| crystal | space group | case | theory | remark | result |
|---|---|---|---|---|---|
| BPSe4 | I-4, no. 82 | neutral selenium on the boron site, 30-atom simulation cell | DFT (r2SCAN) | doubtful | net μ_spin per cell 0.999 Bohr magnetons; largest local spin magnetic moment μ_spin 0.243 Bohr magnetons |
| La6C2N | C2/m, no. 12 | (010) surface plane, t_film = 5.5 Å | DFT-PBEsol | - | E_surf 1.0 J/m^2 |
| MoOCl3 | P21/c | Nb substituting for Mo, 1 in 8 | rVV10 | - | net μ_spin per cell 7 Bohr magnetons; largest local spin magnetic moment μ_spin 0.443 Bohr magnetons |
| PdNiAuIn2 | P3m1 | neutral Pd-on-In antisite (next to 3 Au and 6 Pd), 30-atom cell | hybrid DFT (HSE06) | - | N(E) within ~0.4 eV of EF 0.369 states/eV per atom |
| InGaTe2 | - | neutral Te-on-Ga antisite in a sheet, 36-atom cell | DFT-PBEsol | - | calculated electronic gap between occupied and empty levels 0.000 eV |
| ordered AlAs0.5Sb0.5 | Pmc21, no. 26 | - | DFT-PBEsol | doubtful | εs 13 |
| ZrAg4 | - | (110) film, about 14 Å thick ({210} on the underlying cubic axes) | MVS | - | E_vac − EF 4.3 eV |
| ordered Si1.5Ge0.5C | Pmn21, no. 31 | (100) surface plane, t_film = 4.7 Å | DFT (LDA) | doubtful: it includes the strain energy of another functional's geometry | E_surf 2.2 J/m^2 |
| RhCo2Ni2Al5 | P4/mmm, no. 123 | - | PBEsol+SOC | - | N(E) within ~0.2 eV of EF 0.493 states/eV per atom; largest local spin magnetic moment μ_spin 0.130 Bohr magnetons; largest absolute orbital contribution to an atom's magnetic moment 0.005 Bohr magnetons |
| A15 V3Au | - | aluminum-for-gold substitution, substituted fraction x = 1/8 | DFT-PBEsol | - | N(E) within ~0.4 eV of EF 1.300 states/eV per atom |
| GdRu4Sn6 | I-42m, no. 121 | antimony-for-tin substitution (site 1 of 2), Sb doping level: 16.7% | DFT-PBEsol | doubtful: the average over energy may be far from the value at the Fermi level itself, and can even change the other way | N(E) within ~0.4 eV of EF 0.323 states/eV per atom |
| Mn3N2 | P4/mmm, no. 123 | copper-for-manganese substitution (5-fold site), substituted fraction x = 1/24 | DFT (r2SCAN) | - | lattice constant a 2.954 Å; c-axis length 12.08 Å; volume change per atom -0.360 % |
| alpha-FeSi2 | - | molybdenum-for-silicon substitution, substituted fraction x = 1/16 | DFT-PBEsol | - | energy of substitution 1.9 eV |
| Ti3FeS6 | P-31c | neutral Fe vacancy, 40-atom cell | DFT-PBEsol | - | N(E) within ~0.4 eV of EF 0.566 states/eV per atom; spin polarization near EF 0.92 %; net μ_spin per cell 3.162 Bohr magnetons; largest local spin magnetic moment μ_spin 2.279 Bohr magnetons |
| KNCO | R3m, no. 160 | (11-20) surface plane, t_film = 12.5 Å | HISS | - | E_vac − E_CBM 0.9 eV |
| Ca2LaNi | P4mm, no. 99 | (110) surface plane, t_film = 10.0 Å | HSEsol | - | calculated E_gap 0.0 eV |
| BaPdAg2In4 | R-3m, no. 166 | - | BEEF-vdW | - | N(E) within ~0.4 eV of EF 0.422 states/eV per atom |
| ordered In0.6Ga0.4P | I-4m2, no. 119 | (100) surface plane, t_film = 8.0 Å | DFT (r2SCAN) | - | E_vac − E_CBM 3.9 eV |
| La6Zn17GaIn6 | C2, no. 5 | - | hybrid DFT (HSE06) | - | N(E) within ~0.4 eV of EF 0.344 states/eV per atom |
| LiZnCl3 | - | neutral Cl vacancy (2-fold site) in a sheet, 40-atom cell | DFT (r2SCAN) | - | calculated largest gap near EF 1.937 eV; calculated electronic gap between occupied and empty levels 1.288 eV |
| BaRhPtIn2 | P4/nmm, no. 129 | (100) surface plane, t_film = 4.6 Å | optB88-vdW | - | E_vac − EF 3.0 eV |
| Tl2LaInO4 | P2/m | - | hybrid DFT (HSE06) | - | calculated E_gap 1.6 eV |
| V5P3 | P63/mcm, no. 193 | neutral phosphorus on the vanadium site (8-fold site), 32-atom supercell, P-rich conditions | r2SCAN+D3(BJ) | - | defect formation energy 1.8 eV |
| Hf6TiMnPd4 | I4mm | - | DFT-PBEsol | not the ground state | formation energy from the elements -0.4 eV atom⁻¹ |